- ZrMoN2 in C2/m, No. 12, +1.6% biaxial strain in the (001) plane: GGA-PBEsol volume per atom 11.2 A^3/atom
- L11 NiCu in R-3m, -2.4% uniaxial strain along [1-100]: rev-vdW-DF2 Fermi velocity averaged over the Fermi surface 3.781 10⁵ m/s
- Fe2Co2PdNi3 in Pmm2, No. 25, +1.5% shear strain between [100] and [010]: EAM (force field) elastic strain energy 0.780 meV/atom, τ 1.419 GPa
- InGaSe2, sheet, +2.25% biaxial strain in its plane: r²SCAN (remark: without LO-TO splitting) highest phonon wavenumber at q = 0 (without LO–TO splitting) 259 cm⁻¹
- Ga3Ge2 in P4/mbm: MS2 (remark: doubtful: it includes the strain energy of another functional's geometry) formation energy per atom 0.15 eV per atom
- Ru11Pt in Pmm2, No. 25: GGA-PBE a 2.726 Å, b 12.95 Å, cell parameter along the c axis 4.726 Å, ρ_calc 13.01 g/cc, mean distance to the closest neighbouring atom 2.644 Å
- GaCN2 in P63/mmc, No. 194: PET-OMAD-S (machine-learned potential) Hill shear modulus 58.39 GPa, VRH Young's modulus 138.3 GPa, elastic stiffness coefficient c11 109.5 GPa, elastic stiffness coefficient c12 18.75 GPa, elastic stiffness coefficient c13 34.48 GPa, elastic stiffness coefficient c33 365.7 GPa
- TiSi in Cmmm, No. 65, +3% biaxial strain in the (001) plane: DFT-LDA lowest ω_opt(Γ) (< 0 if imaginary) 124.9 cm⁻¹
- CoCuAl in Imma, No. 74, at 12 GPa: r²SCAN net spin moment 0.36 μ_B/atom
- ordered Mg0.8Zn0.2O in I4/m, No. 87, +2% biaxial strain in the (001) plane, other dimensions held: GGA-PBEsol average electron effective mass 0.31 m_e
- PtFe2 in P-3m1, No. 164: GGA-PBEsol ρ_calc 13.08 g/cc, mean distance to the closest neighbouring atom 2.586 Å, a 2.654 Å, cell parameter along the c axis 6.385 Å, mean bond length between the Fe site and its 12 nearest neighbours 2.630 Å
- α-quartz GeO2 in P3221: HSE calculated min. direct gap 5.174 eV; vs experiment: band gap 6.6 eV (hexagonal, quartz type)